First-principles data

Task: estimate the hybrid DFT (HSE06) result for Cl replacing O next to a H interstitial defect in corundum (alumina) (charge +1, spin 1/2, about C1 symmetry, nucleus: Cl with 4 Al at 2.14 to 2.26 Å, part of the defect, 3.64 Å from the atom with the most spin) (remark: this charge is never the stable one; the isotropic part lacks core polarization; in a test radical the isotropic part was over 25% off the all-electron value).
Answer: a_iso(³⁵Cl) -0.41 MHz and axial part b of the chlorine-35 hyperfine interaction (where A∥ = a + 2b) 0.09 MHz